When SrMg2Pt in Cmcm is calculated with DFT (PBEsol), the bulk modulus B is 45 GPa. When AgIn₂MnTe₄ in I4̄2m is calculated with GAM, the calculated band-gap energy is 0.00 eV. When RbCr5S8 in C2/m (+1.5% biaxial strain in the (001) plane, other dimensions held) is calculated with r2SCAN meta-GGA, the magnetization M is 1.07 μB/atom. We ran TASK on Al₃Ga₂NP₄ in R3m and found that its calculated Eg (direct) is 1.553 eV. We ran HSE06 hybrid DFT on As₂Cd in Pna2₁ and found that its V/N is 27.5 A^3/atom. We ran DFT (PBEsol) on CoIr₄Pt₃Sr₈ in R3m and found that its ΔHf is -0.32 eV per atom. We ran PET-MAD-S 1.6+D3(BJ) (machine-learned potential) on C14H14N4O6 in P-1 and found that its lowest optical phonon frequency at Γ (imaginary shown as negative) is 48.65 1/cm. We ran OFR2 on KNb₃O₉Rb₂ in P3m1 and found that its E_onset (α = 10 μm⁻¹) is 3.362 eV, its reflectivity R(λ = 589 nm) is 18.94 %, its refractive index at 589 nm is 2.541, its imaginary refractive index (589 nm) is 0.000, its refractive index at 193 nm is 1.545 and its imaginary refractive index (193 nm) is 0.335.